Simulation summary

scalar-relativistic r2SCAN predicts that a pair of neutral He and In atoms in vacuum (spin treatment: unrestricted, state: lowest found) has an expectation value of S² (1.3 Å apart) of 0.76, an expectation value of S² (1.4 Å apart) of 0.76, an expectation value of S² (1.5 Å apart) of 0.76, an expectation value of S² (1.6 Å apart) of 0.76, an expectation value of S² (1.8 Å apart) of 0.76 and an expectation value of S² (2 Å apart) of 0.76.
scalar-relativistic r2SCAN predicts that a pair of neutral Cr and Au atoms in vacuum (spin treatment: unrestricted, state: lowest found) has an expectation value of S² (2.2 Å apart) of 8.80.
scalar-relativistic r2SCAN predicts that a pair of neutral Te and Cs atoms in vacuum (spin treatment: unrestricted, state: lowest found) has an expectation value of S² (2.4 Å apart) of 0.76, an expectation value of S² (2.6 Å apart) of 0.76 and an expectation value of S² (2.8 Å apart) of 0.76.
scalar-relativistic r2SCAN gives a neutral Ca atom interacting with a second neutral Ca atom in vacuum (spin treatment: unrestricted, state: lowest found) an expectation value of S² (3 Å apart) of 1.16, an expectation value of S² (3.25 Å apart) of 1.17, an expectation value of S² (3.5 Å apart) of 0.16 and an expectation value of S² (3.75 Å apart) of 0.11.
scalar-relativistic r2SCAN predicts that a pair of neutral Ag and La atoms in vacuum (spin treatment: unrestricted, state: lowest found) has an expectation value of S² (0.35 Å apart) of 2.01, an expectation value of S² (0.4 Å apart) of 2.01, an expectation value of S² (0.45 Å apart) of 2.01, an expectation value of S² (0.5 Å apart) of 2.01, an expectation value of S² (0.6 Å apart) of 3.02 and an expectation value of S² (0.7 Å apart) of 0.00.
scalar-relativistic r2SCAN predicts that a pair of neutral Y and Pb atoms in vacuum (spin treatment: unrestricted, state: lowest found) has an expectation value of S² (0.8 Å apart) of 0.75, an expectation value of S² (0.9 Å apart) of 0.75, an expectation value of S² (1 Å apart) of 0.75, an expectation value of S² (1.1 Å apart) of 0.75, an expectation value of S² (1.2 Å apart) of 0.75 and an expectation value of S² (1.3 Å apart) of 0.75.
scalar-relativistic r2SCAN predicts that a pair of neutral S and Rh atoms in vacuum (spin treatment: unrestricted, state: lowest found) has an expectation value of S² (0.6 Å apart) of 0.76, an expectation value of S² (0.7 Å apart) of 0.76, an expectation value of S² (0.8 Å apart) of 0.76, an expectation value of S² (0.9 Å apart) of 3.76, an expectation value of S² (1 Å apart) of 3.76 and an expectation value of S² (1.1 Å apart) of 3.76.
scalar-relativistic r2SCAN predicts that a pair of neutral P and Ar atoms in vacuum (spin treatment: unrestricted, state: lowest found) has an expectation value of S² (0.15 Å apart) of 3.75, an expectation value of S² (0.2 Å apart) of 0.75, an expectation value of S² (0.25 Å apart) of 0.75, an expectation value of S² (0.3 Å apart) of 0.75, an expectation value of S² (0.35 Å apart) of 0.75 and an expectation value of S² (0.4 Å apart) of 0.75.